Calculated properties

r2SCAN+rVV10 run on InSbTe2 in R3m finished: calculated band gap = 0.00 eV
r2SCAN run on cubic antiperovskite Mn₃InN finished: mass density = 7.09 g cm⁻³, energy relative to competing phases = -21 meV/atom, E_coh = 3.71 eV atom⁻¹, total DOS at the Fermi energy = 0.52 per eV per atom
r2SCAN+DMFT at 600 K with a fixed double counting, paramagnetic, with an assumed rate for phonons run on Y₄Co₄Ga in C2/m (remark: with mostly assumed scattering) finished: DMFT resistivity at 600 K = 97 micro-ohm cm, DMFT Seebeck coefficient at 600 K = -21.4 μV/K
r2SCAN+U run on CoAl2O4 in Fd-3m finished: K0 = 211 GPa
r2SCAN run on Ag2Ta4O11 in R-3c finished: E_f = -2.60 eV atom⁻¹
r2SCAN run on laurionite-type barium hydroxide iodide finished: calculated band gap = 4.71 eV
r2SCAN run on MgMnZr₂O₆ in R3 finished: mass density = 5.02 g cm⁻³, energy relative to competing phases = 50 meV/atom, E_coh = 6.51 eV atom⁻¹
r2SCAN run on Ba4Bi2O in I4mm, (112) surface finished: surface energy per unit area = 0.52 J/m^2
r2SCAN run on HoRu2SiC in Cmcm finished: modulus of rigidity = 83 GPa, E-modulus = 220 GPa
r2SCAN run on Ba₂Si₃ in Cmcm finished: average volume per atom = 27.5 Å³ per atom
r2SCAN run on ordered Hf₀.₅Zr₀.₅Mo₂ in F4̄3m finished: E_f = -0.15 eV atom⁻¹
TASK run on AgAlO2 in Pna21 finished: calculated min. direct gap minus Eg (TASK mGGA) = 0.21 eV
r2SCAN run on Nb6PdGa in Pm-3 finished: average volume per atom = 17.3 Å³ per atom
r2SCAN run on Mg2TeO5 in Cmcm finished: average volume per atom = 12.2 Å³ per atom
MPB, on r2SCAN with the gap of HSE06 run on 2H-SnS2 in P-3m1, gap: HSE06 finished: lower wavelength bound of a waveguide's anomalous-dispersion regime = 662 nm
r2SCAN, with independent particles run on Ti₄WIr₃ in I4/mmm finished: extinction coefficient k of the film at 248 nm = 3.41, film RI at 248 nm = 2.23